Calculated properties

crystal	system	functional	remark	energy of the initial state relative to the neutral site alone and H2O in the gas [eV]	energy of the transition state relative to the neutral site alone and H2O in the gas [eV]	energy of the final state relative to the neutral site alone and H2O in the gas [eV]
O-vacancy defect near the SiO₂/Si(001) interface, structure 3	0.1 Å into the amorphous SiO2 from interface 1, total charge 0, reaction: Si-Si + H2O → Si-OH + H-Si	HISS	one path at one site in one model; not checked against measurements	0.28	2.17	-0.53